Calculated properties

the actinium magnesium silicide AcMgSi in P4/nmm was studied in r²SCAN, where its calculated electronic band gap equals 0.00 eV.
the rubidium lithium aluminum arsenide Rb2LiAlAs2 in Ibam was studied in DD-RSH-CAM, where its calculated band gap energy Eg from DD-RSH-CAM equals 2.93 eV.
Within HSE06, the magnesium zinc oxide Mg5Zn2O7 in Cmc2_1 is found to have an E_form of -2.38 eV/atom.
the barium cobalt nitride BaCoN in P4/mmm was studied in r²SCAN, where its E_form equals -0.53 eV/atom.